{"compound": "Cr2Ni3B6", "space_group": "Amm2", "method": "r²SCAN", "smallest boron–boron separation d_min [Å]": 1.73, "closest Ni–B contact distance [Å]": 2.08, "closest Cr–B contact distance [Å]": 2.09}
{"compound": "Ba3Au2Ga2", "space_group": "Immm", "method": "r²SCAN", "smallest gallium–gallium separation d_min [Å]": 2.48, "closest Au–Ga contact distance [Å]": 2.69, "closest Ba–Ga contact distance [Å]": 3.36, "closest Ba–Au contact distance [Å]": 3.51}
{"compound": "Y5Sb4S", "space_group": "Immm", "method": "r²SCAN+rVV10", "closest Y–S contact distance [Å]": 2.92, "closest Y–Sb contact distance [Å]": 3.02}
{"compound": "CsAu3Te2", "space_group": "P-3m1", "method": "r²SCAN+rVV10", "closest Au–Te contact distance [Å]": 2.60, "closest Cs–Te contact distance [Å]": 3.92}
{"compound": "CrZn12", "space_group": "I4/mmm", "method": "r²SCAN", "smallest zinc–zinc separation d_min [Å]": 2.52, "closest Cr–Zn contact distance [Å]": 3.01}
{"compound": "C10H18Cu3N4O16P4", "space_group": "P-1", "method": "r²SCAN+rVV10", "closest H–O contact distance [Å]": 0.97, "closest N–H contact distance [Å]": 1.03, "closest H–C contact distance [Å]": 1.07, "closest N–C contact distance [Å]": 1.33, "closest C–O contact distance [Å]": 1.43, "closest P–O contact distance [Å]": 1.52}
{"compound": "SrPu2H8", "space_group": "C2/m", "method": "r²SCAN", "smallest hydrogen–hydrogen separation d_min [Å]": 2.12, "closest Pu–H contact distance [Å]": 2.23, "closest Sr–H contact distance [Å]": 2.38}
{"compound": "ordered Ca5Ge2.25Si0.75O11", "space_group": "P1", "method": "r²SCAN", "closest Si–O contact distance [Å]": 1.61, "closest Ge–O contact distance [Å]": 1.72, "closest Ca–O contact distance [Å]": 2.24}
{"compound": "Mg3TiIr2", "space_group": "Fd-3m", "method": "r²SCAN", "closest Ti–Ir contact distance [Å]": 2.60, "closest Mg–Ir contact distance [Å]": 2.78}
{"compound": "RaSr2Y6O12", "space_group": "P-6", "method": "r²SCAN", "closest Y–O contact distance [Å]": 2.22, "closest Sr–O contact distance [Å]": 2.55, "closest Ra–O contact distance [Å]": 2.84}
{"compound": "Mn2NbGa", "space_group": "P4/mmm", "method": "r²SCAN", "closest Mn–Ga contact distance [Å]": 2.69, "closest Mn–Nb contact distance [Å]": 2.69}
{"compound": "C4H7Al3FN2O12P3", "space_group": "P-1", "method": "r²SCAN+rVV10", "closest N–H contact distance [Å]": 1.04, "closest C–H contact distance [Å]": 1.08, "closest C–N contact distance [Å]": 1.33, "closest P–O contact distance [Å]": 1.50, "closest Al–O contact distance [Å]": 1.72, "closest Al–F contact distance [Å]": 1.86}